Simulation summary

Calculations on the band of the bend of OH bonded to Si (mixed with the Si-O stretch of OH bonded to Si; 3 modes per cell) at the reacting site after the step O-H* + O-HfBr3* → (O)2HfBr2* + HBr (earlier: HfBr4 binds at O-H and loses Br as HBr) on a-SiO2 terminated by OH at an areal density of 4.1 nm⁻² (cell area 1.5 nm²) with PBEsol (remark: not checked against measurements; one small patch, and a learned potential made the glass; the product may have lower forms; less sure, as it couples to atoms that were held; rough, from few k-points) yield an IIR per cell (in-plane, x + y) of 1300 km/mol.
Calculations on the band of the twist of SiH2 bonded to C and Si (mixed with the rock of CH3 bonded to Si; bend of SiH bonded to three Si; one mode per cell) at the reacting site after the step SiH3CH3(g) → SiH2CH3* + H* (at two bonded surface atoms (bare Si and bare Si)) on otherwise hydrogen-covered silicon (110) face (cell area 1.3 nm²) with rev-vdW-DF2 (remark: not checked against measurements; the product may have lower forms) yield an infrared intensity per cell for polarization perpendicular to the surface of 1.4 km/mol.